DFT results

Compound & Space group & Functional & Result \\
\hline
monoclinic La$_2$CeYN$_4$ (lanthanum cerium yttrium nitride) & P2/m & r2SCAN & lanthanum 5d occupation number per atom 1.5; barycentre of the filled part of the La 5d band referenced to the Fermi energy -2.61 eV; lanthanum 4f occupation number per atom 0.2; barycentre of the filled part of the La 4f band referenced to the Fermi energy -2.37 eV; cerium 5d occupation number per atom 1.7; barycentre of the filled part of the Ce 5d band referenced to the Fermi energy -2.90 eV \\
orthorhombic Ta$_4$Mo$_3$Pt intermetallic & Pmmm & r2SCAN & tantalum 5d occupation number per atom 3.8; barycentre of the filled part of the Ta 5d band referenced to the Fermi energy -2.55 eV; molybdenum 4d occupation number per atom 5.4; barycentre of the filled part of the Mo 4d band referenced to the Fermi energy -2.21 eV; platinum 5d occupation number per atom 8.7; barycentre of the filled part of the Pt 5d band referenced to the Fermi energy -4.67 eV \\
tetragonal Mg$_4$MnTe$_5$ (magnesium manganese telluride) & I$\bar{4}$ & r2SCAN+rVV10 & manganese 3d occupation number per atom 5.3; band center ε_3d − E$_{VBM}$ of occupied Mn states -2.62 eV; tellurium 5s occupation number per atom 1.9; band center ε_5s − E$_{VBM}$ of occupied Te states -10.11 eV; tellurium 5p occupation number per atom 5.3; band center ε_5p − E$_{VBM}$ of occupied Te states -1.64 eV \\
VNiIr2 & P4/mmm & r2SCAN & vanadium 3d occupation number per atom 3.8; barycentre of the filled part of the V 3d band referenced to the Fermi energy -2.98 eV; nickel 3d occupation number per atom 8.7; barycentre of the filled part of the Ni 3d band referenced to the Fermi energy -2.43 eV; iridium 5d occupation number per atom 7.9; barycentre of the filled part of the Ir 5d band referenced to the Fermi energy -3.84 eV \\
Cs2InVBr6 & Fm-3m & r2SCAN+U+rVV10 & cesium 5p occupation number per atom 6.0; band center ε_5p − E$_{VBM}$ of occupied Cs states -8.17 eV; indium 5s occupation number per atom 1.8; band center ε_5s − E$_{VBM}$ of occupied In states -2.65 eV; indium 5p occupation number per atom 1.0; vanadium 3d occupation number per atom 3.5 \\
rhombohedral RbLiPb$_2$Cl$_6$ (rubidium lithium lead chloride) & R3 & r2SCAN+rVV10 & rubidium 4p occupation number per atom 6.0; band center ε_4p − E$_{VBM}$ of occupied Rb states -9.42 eV; lead 6s occupation number per atom 2.0; band center ε_6s − E$_{VBM}$ of occupied Pb states -6.21 eV; lead 6p occupation number per atom 1.2; chlorine 3p occupation number per atom 5.6 \\
monoclinic K$_4$Tl$_3$AuO$_8$ (potassium thallium gold oxide) & C2/m & r2SCAN & gold 5d occupation number per atom 8.8; band center ε_5d − E$_{VBM}$ of occupied Au states -3.66 eV; oxygen 2p occupation number per atom 5.0; band center ε_2p − E$_{VBM}$ of occupied O states -2.00 eV \\
tetragonal Ba$_2$PdAu intermetallic & P4/mmm & r2SCAN & barium 5p occupation number per atom 6.0; barycentre of the filled part of the Ba 5p band referenced to the Fermi energy -14.14 eV; palladium 4d occupation number per atom 9.7; barycentre of the filled part of the Pd 4d band referenced to the Fermi energy -2.53 eV; gold 5d occupation number per atom 9.8; barycentre of the filled part of the Au 5d band referenced to the Fermi energy -4.58 eV \\
ZnNi2WO6 & R3 & r2SCAN+U & oxygen 2p occupation number per atom 5.1; band center ε_2p − E$_{VBM}$ of occupied O states -3.31 eV \\
CoSO4·H2O & C2/c & r2SCAN+U & oxygen 2p occupation number per atom 5.0; band center ε_2p − E$_{VBM}$ of occupied O states -3.92 eV \\
trigonal CsVMo$_2$O$_8$ (cesium vanadium molybdenum oxide) & P$\bar{3}$m1 & r2SCAN+U & cesium 5p occupation number per atom 6.0; band center ε_5p − E$_{VBM}$ of occupied Cs states -7.48 eV; vanadium 3d occupation number per atom 3.0; band center ε_3d − E$_{VBM}$ of occupied V states -2.45 eV; molybdenum 4d occupation number per atom 3.4; band center ε_4d − E$_{VBM}$ of occupied Mo states -5.43 eV \\
monoclinic AgS$_2$Cl & C2/m & r2SCAN+rVV10 & silver 4d occupation number per atom 9.8; band center ε_4d − E$_{VBM}$ of occupied Ag states -3.12 eV; sulfur 3p occupation number per atom 4.1; chlorine 3p occupation number per atom 5.6; band center ε_3p − E$_{VBM}$ of occupied Cl states -2.83 eV \\